Within r2SCAN + T-matrix and Boltzmann transport, B_N in beta-trisilicon tetranitride (2c (on the threefold axis) N site, neutral, B relaxed off the site, 1e20 defects/cm³) (remark: this method missed its lab check; this method makes the pure crystal's conductivity far too high) is found to have a ⟨τ_ph-def⁻¹⟩ at 2 THz of 0.35 ns⁻¹, a ⟨τ_ph-def⁻¹⟩ at 3 THz of 4.8 ns⁻¹, a ⟨τ_ph-def⁻¹⟩ at 4 THz of 4.8 ns⁻¹, a ⟨τ_ph-def⁻¹⟩ at 6 THz of 99 ns⁻¹, a ⟨τ_ph-def⁻¹⟩ at 8 THz of 100 ns⁻¹ and a ⟨τ_ph-def⁻¹⟩ at 12 THz of 95 ns⁻¹. Zr(NMe2)4 adsorbed on bare monoclinic HfO2(-111) (coverage 0.76 per nm², intact) was studied in r2SCAN+rVV10 (remark: not checked against measurements), where its E_ads (negative for stable adsorption) equals -3.87 eV. Ti(NMe2)4 adsorbed on bare Ti(0001) (coverage 0.84 per nm², intact) was studied in rev-vdW-DF2 (remark: the same calculation in r2SCAN+rVV10 missed its lab check; the program warned about an electronic state; at best metastable, as a reacted form is lower in r2SCAN+rVV10), where its E_ads (negative for stable adsorption) equals -2.79 eV. Within r2SCAN+rVV10, rutile-phase TiO2 containing 1 Pb in place of Ti and 1 vacant O site per 8 formula units (lowest arrangement found, stress-free, space group Cm) (remark: not checked against measurements; the rutile cell is partly reconstructed) is found to have a Ti effective coordination number of 5.2, a largest deviation of Ti from its ideal lattice site of 0.42 angstrom and a largest deviation of O from its ideal lattice site of 0.25 angstrom.